r2SCAN meta-GGA run on Gd6IrO12 (R-3) finished: total magnetic moment per atom = 0.00 μB per atom
r2SCAN meta-GGA run on Bi6 O12 Ru1 (R3̄) (remark: the magnetic order is undecided) finished: total magnetic moment per atom = 0.11 μB per atom
r2SCAN meta-GGA run on B3 magnesium monoxide finished: total magnetic moment per atom = 0.00 μB per atom
r2SCAN meta-GGA run on O6 P1 Sr1 V1 (P2₁/c) finished: total magnetic moment per atom = 0.00 μB per atom
r2SCAN meta-GGA run on NaNdW2O8 (I-4) (remark: 4f moments left out) finished: total magnetic moment per atom = 0.00 μB per atom
HSE06+D3 run on ordered SbTe₀.₅S₂.₅ (Cmcm) finished: total magnetic moment per atom = 0.00 μB per atom
r2SCAN meta-GGA run on MgScCrS4 (Imma) finished: total magnetic moment per atom = 0.00 μB per atom
HSE06 hybrid DFT run on BiSbTe (Pnma) finished: total magnetic moment per atom = 0.00 μB per atom
r2SCAN meta-GGA run on Ga1 La2 Ni3 (R3̄m) finished: total magnetic moment per atom = 0.00 μB per atom
r2SCAN meta-GGA run on Ca7Pb3N2 (Cmmm) finished: total magnetic moment per atom = 0.00 μB per atom
r2SCAN meta-GGA run on Fe2 Ge2 Th1 (I4/mmm) finished: total magnetic moment per atom = 0.00 μB per atom
HSE06+D3 run on Sn4GeTe4Se (R3m) finished: total magnetic moment per atom = 0.00 μB per atom
r2SCAN0 run on AlTa2O6 (P42/mnm) finished: total magnetic moment per atom = 0.00 μB per atom
r2SCAN meta-GGA run on YSc2Sb (Cmcm) finished: total magnetic moment per atom = 0.00 μB per atom
r2SCANh run on Gd3CuO6 (P-1) finished: total magnetic moment per atom = 0.00 μB per atom
r2SCAN meta-GGA run on Bi12 O20 W1 (I23) finished: total magnetic moment per atom = 0.00 μB per atom